DFT results

GGA-PBEsol run on Ge2Si5C (space group Amm2), O-for-C substitution, 1 out of 4 finished: substitution energy = -2.70 eV
GGA-PBEsol run on Mg2Zn3SSe4 (space group R3m), Bi substituting for Mg (site 2 of 2), 1 in 8 finished: substitution energy = 3.70 eV
AM05 run on Hf2Zn2Ga intermetallic (space group P4/mbm), Hg-for-Ga substitution, 1 out of 6 (remark: doubtful: it includes the strain energy of another functional's geometry) finished: substitution energy = 0.02 eV
r2SCAN meta-GGA run on Ca3PtZn8 intermetallic (space group R-3m), In-for-Zn substitution (6-fold site), 1 out of 32 finished: substitution energy = 0.21 eV
r2SCAN meta-GGA run on B3P2Sb (space group P3m1), Si-for-P substitution (site 4 of 4), 1 out of 16 (remark: doubtful) finished: substitution energy = 0.75 eV
GGA-PBEsol run on Pt7Ag5 intermetallic (space group Cm), Ga-for-Pt substitution (site 5 of 7), 1 out of 21 finished: substitution energy = -1.26 eV
DFT-LDA run on BaPd2Al (space group R-3m), Ga substituting for Al, 1 in 8 (remark: doubtful: it includes the strain energy of another functional's geometry) finished: substitution energy = 0.15 eV
r2SCAN meta-GGA run on Bi2Te3-type In2Te3, Y-for-In substitution, 1 out of 14 (remark: doubtful: it includes the strain energy of another functional's geometry) finished: substitution energy = -3.32 eV
r2SCAN+rVV10 run on ZnO (zinc oxide) (space group F-43m), Fe-for-Zn substitution, 1 out of 16 (remark: doubtful: the run may have ended in a false, metastable or unconverged electronic or spin state) finished: substitution energy = 1.00 eV
HSE06 hybrid DFT run on Sc3PtAu2In3 intermetallic (space group P31m), Cu-for-Au substitution, 1 out of 6 finished: substitution energy = 1.13 eV
GGA-PBEsol run on Cd7SSe2Te4 (space group Cm), Hg-for-Cd substitution (site 4 of 7), 1 out of 14 finished: substitution energy = 0.74 eV
r2SCAN+SOC run on ε-TiO, Nb-for-Ti substitution (3-fold site), 1 out of 18 (remark: doubtful: it includes the strain energy of another functional's geometry) finished: substitution energy = 1.74 eV
optB86b-vdW run on SnPSe3 (space group P2_1/c), Ga-for-Sn substitution, 1 out of 8 (remark: doubtful: it includes the strain energy of another functional's geometry) finished: substitution energy = 0.88 eV
PET-OMat-S (machine-learned potential) run on Sr6TaO8 (strontium tantalum oxide) (space group Fm-3m), Ca-for-Sr substitution, 1 out of 12 finished: substitution energy = -0.20 eV
GGA-PBEsol run on low-pressure Mg3BN3, Pd-for-B substitution, 1 out of 8 finished: substitution energy = 5.29 eV
MACE-MPA-0 (machine-learned potential) run on Mg3CdSn2O8 (magnesium cadmium tin oxide) (space group Imm2), N-for-O substitution (next to 1 Cd, 2 Mg and 1 Sn), 1 out of 16 finished: substitution energy = 5.07 eV
r2SCAN+rVV10 run on MgPbBr4 (space group P2/m), Sn substituting for Pb, 1 in 4 finished: substitution energy = 0.68 eV
r2SCAN+rVV10 run on CoPdZn6 intermetallic (space group P4/mmm), Au-for-Pd substitution, 1 out of 4 finished: substitution energy = 0.95 eV
HSE06 hybrid DFT run on pyrochlore Ir2Y2O7, P-for-O substitution (next to 2 Ir), 1 out of 28 (remark: doubtful: the run may have ended in a false, metastable or unconverged electronic or spin state) finished: substitution energy = 4.02 eV
r2SCAN+SOC run on Ti2C (space group Fd-3m), Ge substituting for Ti, 1 in 32 finished: substitution energy = 2.91 eV
r2SCAN meta-GGA run on Ga3InAsSb3 (space group Pm), P-for-Sb substitution (site 2 of 3), 1 out of 12 finished: substitution energy = -0.65 eV
HSE06 hybrid DFT run on CsCaI3 (space group Cmcm), Br substituting for I (5-fold site), 1 in 18 finished: substitution energy = -0.49 eV
GGA-PBEsol run on Al4Ga3BN8 (space group Cm), Pb-for-Ga substitution (site 2 of 2), 1 out of 12 finished: substitution energy = 5.07 eV
r2SCAN+SOC run on GaIn3S4Te2 (space group Cm), Cl-for-S substitution (site 4 of 4), 1 out of 12 (remark: doubtful: it includes the strain energy of another functional's geometry) finished: substitution energy = 0.03 eV
r2SCAN+D3(BJ)-ATM run on Ca2NI (space group P6_3/mmc), Sr-for-Ca substitution, 1 out of 16 finished: substitution energy = 0.28 eV
HSE06 hybrid DFT run on LuCo2Ge2 (lutetium cobalt germanide) (space group I4/mmm), Ta-for-Lu substitution, 1 out of 5 finished: substitution energy = 2.75 eV
HSE06+D3(BJ) run on In3Te4 (indium telluride) (space group R-3m), Mg-for-In substitution (site 2 of 2), 1 out of 12 finished: substitution energy = -0.89 eV
MACE-MPA-0 (machine-learned potential) run on WMoIrRh intermetallic (space group Pmmm), Mn-for-Rh substitution, 1 out of 8 finished: substitution energy = 0.69 eV
PBEsol+D3(BJ) run on S (space group P32), Be substituting for S (site 1 of 2), 1 in 27 (remark: doubtful: it includes the strain energy of another functional's geometry) finished: substitution energy = 0.34 eV
mBEEF run on AlGa3TeSe3 (space group P3m1), Sb-for-Te substitution (next to 3 Al), 1 out of 6 (remark: doubtful: it includes the strain energy of another functional's geometry) finished: substitution energy = 1.85 eV
r2SCAN meta-GGA run on RbMg4Sb3 (space group R-3m), In substituting for Mg (4-fold site), 1 in 16 finished: substitution energy = 1.26 eV
SevenNet-0 (machine-learned potential) run on ordered Sr0.75Ca0.25O (space group Pm-3m), N-for-O substitution (next to 6 Sr), 1 out of 16 finished: substitution energy = 5.52 eV